Crystal, Symmetry, Case, Functional, Result
Ga2S2Se, I4_1md, "Ga-site Sn, 1 out of 12", HISS, calculated widest gap near the Fermi level 1.348 eV; calculated gap between filled and empty levels 1.210 eV; net spin moment of the cell 1 μB; largest spin moment on one atom 0.239 μB
Cs2PdSb2, Cmcm, "(010) surface, 22.6 Å film", HISS, electron affinity 1.28 eV
Hf4TiC2N3, Immm, "(001) slab, 7.9 Å thick", TM, density of states within about 0.2 eV of the Fermi level 0.414 states/eV per atom
HfTiNi2Si2, Cm, -, r2SCAN, volume 15.0 Å³/atom